DFT results

Q: What does DFT (LDA) give for BeS3Zn2 (Imm2, no. 44)?
A: The hole mass (harmonic mean over directions) is 0.441 m_e.

Task: estimate the WC result for ordered Mg0.75Zn0.25Se (I-42m, no. 121).
Answer: hole mass (harmonic mean over directions) 0.418 m_e

Task: estimate the HSE06+D3(BJ) result for Br4I2K2Th (C2/m, no. 12) (remark: doubtful).
Answer: hole mass (harmonic mean over directions) 0.733 m_e

Task: estimate the DFT-PBEsol result for Br4Cs2InTl (P2/m, no. 10) (remark: doubtful).
Answer: hole mass (harmonic mean over directions) 1.203 m_e

Task: estimate the DFT-r2SCAN result for ordered MgZr0.5Ti1.5O5 (Cm, no. 8) (remark: doubtful).
Answer: hole mass (harmonic mean over directions) 3.723 m_e

Task: estimate the rVV10 result for SnGeSeTe (Pmc21).
Answer: hole mass (harmonic mean over directions) 0.499 m_e, shear modulus (Hill average) 14.46 GPa, Young's modulus (Hill average) 36.57 GPa and Poisson's ratio (Hill average) 0.264

Q: What does DFT-r2SCAN give for Cs5F4I (C2/m, no. 12) (remark: doubtful)?
A: The hole mass (harmonic mean over directions) is 1.396 m_e.

Task: estimate the rev-vdW-DF2 result for ordered In0.2Al0.8As0.8Sb0.2 (R3m, no. 160).
Answer: hole mass (harmonic mean over directions) 0.210 m_e

Task: estimate the DFT-PBEsol result for MoO4Sn (P2_13, no. 198).
Answer: hole mass (harmonic mean over directions) 2.839 m_e, shear modulus (Hill average) 15.68 GPa, Young's modulus (Hill average) 37.14 GPa, elastic constant C11 40.67 GPa and elastic constant C12 9.09 GPa

Q: What does WC give for Br6GeSbTl (P312, no. 149)?
A: The hole mass (harmonic mean over directions) is 0.461 m_e.

Task: estimate the DFT-r2SCAN result for SbLaO3 (R3m) (remark: doubtful).
Answer: hole mass (harmonic mean over directions) 2.570 m_e

Q: What does DFT-r2SCAN give for Be2N3P (Cmc2_1, no. 36)?
A: The hole mass (harmonic mean over directions) is 0.963 m_e, the shear modulus (Hill average) is 194.2 GPa, the Young's modulus (Hill average) is 454.9 GPa, the Poisson's ratio (Hill average) is 0.171 and the longitudinal speed of sound in a polycrystal is 12.32 km/s.

Q: What does DFT-r2SCAN give for ordered In0.8Al0.2P0.8Sb0.2 (Imm2, no. 44) (remark: doubtful)?
A: The hole mass (harmonic mean over directions) is 0.186 m_e.

Q: What does DFT-HSE06 give for BrI2Lu (P2_1/m, no. 11) (remark: doubtful)?
A: The hole mass (harmonic mean over directions) is 4.050 m_e.

Task: estimate the DFT-r2SCAN result for Ga2Al2Te3SSe2 (P1).
Answer: hole mass (harmonic mean over directions) 0.835 m_e, highest zone-centre vibration of the computed cell 459.1 cm⁻¹ and energy of mixing from GaAlS2Se and GaAlTe2Se in the Cm structure 12.39 meV/atom

Q: What does GLLB-SC give for MgPb3S4 (P3m1, no. 156)?
A: The hole mass (harmonic mean over directions) is 0.922 m_e.

Task: estimate the HSE06+D3(BJ) result for Mg2Cl3Br (Pmm2) (remark: doubtful).
Answer: hole mass (harmonic mean over directions) 1.721 m_e

Task: estimate the DFT-PBEsol result for BeHgMg2S6Zn2 (C2, no. 5).
Answer: hole mass (harmonic mean over directions) 0.550 m_e, shear modulus (Hill average) 26.99 GPa, Young's modulus (Hill average) 71.73 GPa, highest zone-centre vibration of the computed cell 530.9 cm⁻¹, Poisson's ratio (Hill average) 0.329 and longitudinal speed of sound in a polycrystal 5.147 km/s

Q: What does SCAN+rVV10 give for AuBa2NaO4 (P4/mmm, no. 123) (remark: doubtful)?
A: The hole mass (harmonic mean over directions) is 1.215 m_e.

Task: estimate the DFT-PBEsol result for Li2AcGaSe3S (Cm).
Answer: hole mass (harmonic mean over directions) 0.611 m_e, shear modulus (Hill average) 26.72 GPa, Young's modulus (Hill average) 68.43 GPa, Poisson's ratio (Hill average) 0.281 and longitudinal speed of sound in a polycrystal 4.046 km/s

Q: What does DFT-r2SCAN give for ordered K1.5Na0.5CuAs (Pm, no. 6)?
A: The hole mass (harmonic mean over directions) is 1.553 m_e, the highest zone-centre vibration of the computed cell is 284.2 cm⁻¹ and the energy of mixing from Na2CuAs and K2CuAs in the Cmcm structure is 16.91 meV/atom.

Task: estimate the PBEsol+D3(BJ) result for SrZn2P2 (P-3m1) (at 6 GPa).
Answer: hole mass (harmonic mean over directions) 0.215 m_e

Q: What does vdW-DF3-opt1 give for Ca2TiO4 (Pbam)?
A: The hole mass (harmonic mean over directions) is 1.225 m_e.

Q: What does DFT-r2SCAN give for Pb2SiS4 (Ama2)?
A: The hole mass (harmonic mean over directions) is 0.957 m_e.